DFT results

With HSE06+D3, we obtain for In4Te2SeS (R3m) a lowest zone-centre optic mode frequency (negative when imaginary) of 13.43 cm-1.

Calculations on ScBaTe2F (P4/mmm) with DFT-r2SCAN yield a ρ of 5.335 g cm⁻³, an average nearest-neighbor distance of 2.721 Å, a lattice parameter along the a axis of 5.815 Å, a unit-cell parameter c of 4.202 Å and an average distance from the Te site to its 2 nearest neighbors of 2.907 Å.

With DFT-HSE06, we obtain for ScCeSi (I4/mmm) (-1% biaxial strain in the (001) plane) a net spin moment of 0.64 Bohr magnetons per atom.

With r2SCAN+SOC, we obtain for Ga3PtLa (I4mm) an E_f of -0.91 eV atom⁻¹.